First-principles data

crystal  space group  case  theory  lattice constant a [Å]  lattice constant c [Å]  mean distance from the doped site to its 4 nearest neighbours [Å]  change in volume per atom [%]
Zr3Mo3N4  R32  Hf substituting for Zr, 1 in 12  r²SCAN  5.296  15.68  2.248  -0.130